{"formula": "PdSn(10-10) surface", "sg": "P6_3/mmc, no. 194", "case": "3.5 Å thick film", "xc": "DFT-r2SCAN", "density of electronic states g(E) within roughly 0.2 eV on either side of the Fermi level [states/eV per atom]": 0.564}
{"formula": "NaBaIrH6", "sg": "F-43m, no. 216", "case": "neutral v_Ba center, relative to the pure elements, supercell of 72 atoms", "xc": "DFT-PBEsol", "formation energy [eV]": 7.98}
{"formula": "Au2Ag7Sn3", "sg": "Amm2, no. 38", "xc": "DFT-r2SCAN", "lattice constant a [Å]": 9.625, "unit-cell edge length b [Å]": 3.058, "cell length c [Å]": 15.91}
{"formula": "zinc-blende ZnTe", "case": "Be_Zn center, site fraction 1/16", "xc": "DFT-r2SCAN", "substitution energy [eV]": 0.30}
{"formula": "Ta5W4Mo", "sg": "P4/mmm, no. 123", "case": "Mn_Ta center (site 3 of 3), site fraction 1/20", "xc": "DFT-r2SCAN", "substitution energy [eV]": 1.24}
{"formula": "Pt2CuZn", "sg": "R-3m, no. 166", "case": "neutral v_Cu center, 36-atom supercell", "xc": "WC", "density of electronic states g(E) within roughly 0.4 eV on either side of the Fermi level [states/eV per atom]": 0.476}
{"formula": "CdO", "sg": "P6_3mc, no. 186", "case": "neutral H_i center, 32-atom supercell, O-rich conditions", "xc": "DFT-HSE06", "remark": "doubtful: it includes the strain energy of another functional's geometry", "formation energy [eV]": 0.05}
{"formula": "SrMg2Pd", "sg": "Cmcm, no. 63", "case": "neutral v_Sr center, 32-atom supercell", "xc": "HSEsol", "density of electronic states g(E) within roughly 0.4 eV on either side of the Fermi level [states/eV per atom]": 0.446}
{"formula": "L10 CoNi", "case": "neutral v_Co center, 32-atom supercell", "xc": "N12", "density of electronic states g(E) within roughly 0.4 eV on either side of the Fermi level [states/eV per atom]": 1.248, "spin polarization near the Fermi level [%]": -67.89, "total spin moment m_s of the cell [μB]": 33.25, "largest atomic spin magnetic moment [μB]": 1.630}
{"formula": "Ni5Al", "sg": "P-62m, no. 189", "xc": "DFT-PBEsol", "elastic constant C13 [GPa]": 127.2, "elastic constant C33 [GPa]": 384.9, "elastic constant C44 [GPa]": 70.11, "largest atomic spin magnetic moment [μB]": 0.210, "Poisson's ratio (Voigt–Reuss–Hill average)": 0.327, "longitudinal wave velocity of the polycrystalline aggregate [km s⁻¹]": 6.242}
{"formula": "ScInGaAlAs4", "sg": "Pm, no. 6", "xc": "DFT-r2SCAN", "formation energy from the elements [eV atom⁻¹]": -0.59}
{"formula": "MgSnSi2O7", "sg": "C2", "case": "Al substituting for Si, 1 in 6", "xc": "DFT-r2SCAN", "calculated widest gap in the density of states around E_F [eV]": 3.311, "calculated energy gap between occupied and unoccupied states [eV]": 0.895}